DFT results

single NO molecule on suspended single-layer h-BN containing a one-ring, six-atom vacancy with 6 singly H-terminated edge atoms by rev-vdW-DF2 on r2SCAN+rVV10 geometries (remark: r2SCAN+rVV10 missed its lab check on the few such cases measured; the molecule can also react with the sheet; partly strain, at r2SCAN+rVV10's lattice constant) -> permeation transition-state energy relative to the gas phase 1.08 eV, permeation barrier from the physisorbed state 1.20 eV
one H2O molecule on free-standing graphene with a divacancy by HSE06-D3(BJ) on r2SCAN+rVV10 geometries (remark: r2SCAN+rVV10 missed its lab check on the few such cases measured; bonds of the sheet break open; one such state, which may not be the lowest) -> energy relative to the free gas (dissociated and chemisorbed) -4.95 eV
one He atom on free-standing graphene with a divacancy whose 4 rim atoms are replaced by O by rev-vdW-DF2 on r2SCAN+rVV10 geometries (remark: r2SCAN+rVV10 missed its lab check on the few such cases measured; partly strain, at r2SCAN+rVV10's lattice constant) -> permeation transition-state energy relative to the gas phase 1.39 eV, permeation barrier from the physisorbed state 1.42 eV
one Ar atom on free-standing graphene with a six-atom hole (one ring) whose 6 rim atoms each carry one H by RPBE-D3(0) on r2SCAN+rVV10 geometries (remark: r2SCAN+rVV10 missed its lab check on the few such cases measured; partly strain, at r2SCAN+rVV10's lattice constant) -> permeation transition-state energy relative to the gas phase 2.04 eV, permeation barrier from the physisorbed state 2.16 eV